Simulation summary

Q: What does HSE give for Ba₂Sr₄TiO₈ (space group I4/mmm, no. 139) (remark: doubtful: the cell and its end members may not have kept one structure)?
A: The ΔH_mix relative to Sr₆TiO₈ (Fm-3m) and Ba₆TiO₈ (Fm-3m) is 30.51 meV atom⁻¹.